First-principles data

We ran GW (G0W0@HSE06) on Zn<sub>2</sub>Sn<sub>2</sub>SbAs<sub>3</sub> [C2] and found that its theoretical band gap is 0.6 eV.
When BaSrPtO4 [I4mm] is calculated with DFT-HSE06, the theoretical band gap is 0.9 eV.
We ran DFT-r2SCAN on LiNbCoGa [F-43m] and found that its theoretical band gap is 1.1 eV.
We ran DFT-HSE06 on Nd3OsO7 [Cmcm] (remark: 4f levels left out) and found that its theoretical band gap is 2.5 eV.
When Na<sub>4</sub>Pt<sub>3</sub>O<sub>8</sub> [R-3m] is calculated with DFT-HSE06, the theoretical band gap is 2.9 eV.
When GeNb<sub>3</sub>(PO<sub>4</sub>)<sub>6</sub> [R3] is calculated with DFT-r2SCAN, the theoretical band gap is 0.1 eV.
We ran DFT-HSE06 on RaFe<sub>2</sub>(P<sub>2</sub>O<sub>7</sub>)<sub>2</sub> [P-1] and found that its theoretical band gap is 4.1 eV.
We ran GW (G0W0@r2SCAN) on alpha-ruthenium tetraphosphide and found that its theoretical band gap is 1.3 eV. Measurements on RuP4 (P21/c) find a band gap of 0.38 eV (r, CdP4 type, powder, 300 to 500 K, thermal gap, twice the resistivity activation energy, resistivity vs temperature).
We ran DFT-HSE06 on Sc3In3TiSe8 [R-3m] and found that its theoretical band gap is 0.0 eV.
When sodium aluminum tungstate (NaAlW<sub>2</sub>O<sub>8</sub>) [C2/c] is calculated with DFT-HSE06, the theoretical band gap is 6.1 eV.
When La<sub>4</sub>NTeSe<sub>2</sub> [Cmcm] is calculated with DFT-HSE06, the theoretical band gap is 0.0 eV.
When Cs<sub>2</sub>KZnF<sub>6</sub> [Fm-3m] is calculated with DFT-r2SCAN, the theoretical band gap is 0.0 eV.